According to vdW-DF-cx, FNbS2 (Amm2) has a mean atomic volume of 24.0 Å³ per atom.
According to PBEsol, C6Si5Sn (P31m) has a mean atomic volume of 11.3 Å³ per atom.
At the rigid-ion Morse (force field) level, GeO8Si3 (C2) shows a mean atomic volume of 14.5 Å³ per atom.
At the PET-OMAD-S (machine-learned potential) level, Ge3Si7 (Cm) (-1.2% uniaxial strain parallel to [100]) shows a mean atomic volume of 20.6 Å³ per atom.